TiRuP2O8 (space group Amm2) / DFT-PBEsol / volume 14.7 A^3/atom
BiTaSe4 (space group Pnna) / DFT-PBEsol / volumetric mass density 7.600 g/cc / average nearest-neighbor distance ⟨d_NN⟩ 2.581 Å / a-axis lattice constant 7.429 Å / b-axis lattice constant 14.79 Å / lattice parameter c 5.615 Å / mean radius of the first coordination shell around the selenium site 2.673 Å
ordered HgSe0.125Te0.875 (space group Pmm2) / DFT-PBEsol (remark: without LO-TO splitting) / ω_max(Γ) 154 cm⁻¹
FePt3 (space group R-3m), on the lattice of MoPt3 / EAM (force field) / elastic stiffness coefficient c44 32.82 GPa / Poisson's ratio (Voigt–Reuss–Hill average) 0.387 / aggregate compressional wave velocity V_P 3.516 km s⁻¹ / polycrystalline transverse sound velocity 1.512 km s⁻¹ / elastic Debye temperature θ_D 205.4 K
Ta3W2Mo intermetallic (space group Cmmm) / PET-MAD-S 1.6 (machine-learned potential) / ΔE_f -0.12 eV/atom
molybdenum tin selenide (MoSn3Se8), free-standing 2D crystal / PBEsol+SOC (remark: not the ground state) / vacuum work function 5.46 eV
ScCo2Sn intermetallic (space group Pm-3m) / DFT-PBEsol / energy relative to the ordered Fm-3m structure 152.9 meV per atom / Hill shear modulus 73.40 GPa / Hill Young's modulus E_H 188.3 GPa / highest phonon frequency at q = 0 for the cell used in the calculation 301.6 cm⁻¹ / Poisson's ratio (Voigt–Reuss–Hill average) 0.283 / aggregate compressional wave velocity V_P 5.507 km s⁻¹
Ca2PN3 (space group Cmce) / PET-OMAD-S (machine-learned potential) / volume 12.4 A^3/atom
ZrSnSi2O8 (space group I-4), +1.5% biaxial strain in the (001) plane / DFT-PBEsol / computed band gap E_g 2.81 eV
Fe2Co3Ga (space group P-3m1), +1% biaxial strain in the (0001) plane / DFT-PBEsol / a-axis lattice constant 4.013 Å / lattice parameter c 9.702 Å / volumetric mass density 8.793 g/cc / average nearest-neighbor distance ⟨d_NN⟩ 2.406 Å / minimum first-shell distance around Co 2.386 Å / longest Co bond length in the first coordination shell 2.825 Å
barium calcium bismuth fluoride (BaCaBiF) (space group P4/nmm) / DFT-r2SCAN / electron effective mass 0.70 m_0
Zr2TiS2Se4 (space group P3m1), biaxially strained by -1% in the (0001) plane / r²SCAN+D3(BJ)-ATM (remark: doubtful: the gap is so narrow that the bands may be crossed or inverted) / computed minimum vertical band gap 0.334 eV
NbV5 (space group Cmmm) / PET-OMAD-S (machine-learned potential) / bulk elastic modulus 159 GPa
beryllium zinc telluride (BeZnTe2) (space group P-4m2), biaxially strained by -0.75% in the (001) plane / DFT-PBEsol / volume 24.7 A^3/atom
TiTaPt2AlCu3 (space group Pmm2), -3% biaxial strain in the (001) plane, other dimensions held / OFR2 / density of states within about 0.2 eV of the Fermi energy 0.604 states/eV per atom
K4Pt2Te3Se (space group Cm), biaxially strained by +1.6% in the (100) plane / DFT-HSE06 / computed band gap E_g 1.46 eV
chalcopyrite ZnSnP2 (space group I-42d), biaxially strained by +1% in the (001) plane / PBEsol+D3(BJ) / elastic strain energy 1.449 meV per atom / direction-averaged in-plane stress σ_ip (positive for tension) 1.087 GPa
ordered Tl2Se0.5S0.5 (space group R-3m) / DFT-r2SCAN / volume 32.7 A^3/atom
In2Ga2AsSb3 (space group R-3m) / DFT (LDA) (remark: doubtful) / density of states within about 0.2 eV of the Fermi energy 0.581 states/eV per atom
tantalum chromium aluminum carbide (TaCr3Al2C2) (space group P3m1) / HSEsol+SOC / density of states within about 0.2 eV of the Fermi energy 0.318 states/eV per atom
IrAl8 intermetallic (space group I4/mmm), under 5 GPa pressure / DFT-HSE06 / volume 14.8 A^3/atom
Al5As2Sb3 (space group R-3m) / DFT-HSE06 / computed band gap E_g 0.00 eV
KV2S2O (space group P4/mmm), ε_biax = +1.6% in the (001) plane, all other strains zero / HSE03 / net spin moment 0.00 μ_B/atom
Li2HgGeS2Se2 (space group Fmm2), biaxially strained by -1% in the (001) plane / WC (remark: doubtful) / hole effective mass (harmonic mean over directions) 1.000 m_0